[DFT-PBEsol] Cd4ZnTe5 (Cm), biaxial ε∥ = -0.5%, (001) plane: lattice parameter a = 14.89 Å, lattice parameter b = 4.487 Å, cell parameter along the c axis = 11.08 Å, D_calc = 5.910 g/cm^3, mean NN distance = 2.727 Å, min. Zn–1NN distance = 2.625 Å